Calculated properties

## bare Ru(0001) slab, I atom (bonded to Hf, and to 3 Ru of the surface; one of 2 alike) of intact adsorbed HfI4, θ = 0.99 nm⁻²
r2SCAN ΔSCF on r2SCAN+rVV10 geometries results
remark: its lab check passed, but had no case like this; partly dissociated, with a bond stretched by over 18%
core-level I 3d5/2 binding energy (from the Fermi level, calibrated to one measured line): 620.31 eV